Rb4BiSnI3 (P-3m1)
functional: HSE
computed band gap: 0.30 eV

beta-chromic arsenate
functional: r2SCAN+U
density: 4.70 g/cm³

LiSiB (F-43m, No. 216)
functional: the RPA on formation and cohesion (on PBEsol's orbitals)
cohesive energy by the RPA: 3.95 eV per atom
formation energy by the RPA: -0.18 eV per atom

PbCdOCl2 (Pnma)
functional: r²SCAN
volume: 21.9 Å³/atom

Na2FeO4 (sodium ferrate(VI)) (Cmcm, No. 63)
functional: r2SCANh
computed least direct gap: 2.88 eV
density: 2.96 g/cm³

KAg3TiTe4 (P-43m, No. 215)
functional: r²SCAN
density: 4.92 g/cm³
energy above competing phases: 25 meV/atom
cohesive energy: 3.14 eV/atom

IrTe2I (P21/c)
functional: r2SCAN+rVV10
formation energy: -0.33 eV/atom

NaGdTiGeO6 (Pc, No. 7)
functional: r2SCAN+U
formation energy: -2.87 eV/atom

SBr2 (sulfur(II) bromide) (P-1, No. 2)
functional: r2SCAN+D4
density: 3.30 g/cm³
energy above competing phases: 32 meV/atom

YbCuSb (P6_3/mmc, No. 194)
functional: r²SCAN
bulk modulus: 63 GPa

Cs2V5O13 (C2, No. 5)
functional: r2SCAN+U
volume: 19.1 Å³/atom

Sr2GaTaO6 (strontium gallium tantalate) (I4/m, No. 87)
functional: r2SCAN+rVV10
magnetic moment: 0.00 μB/atom